At the rigid-ion Morse (force field) level, 3R-ScCuO2 (-1.2% [0001] uniaxial strain) shows a strain-induced change in total energy of 2.767 meV/atom and a σ (uniaxial, tension positive) of -5.829 GPa.
At the LDA level, tetragonal KLiAgVTe4 (space group No. 82) (remark: doubtful: the gap is so narrow that the bands may be crossed or inverted) shows a theoretical minimum direct band gap of 0.119 eV.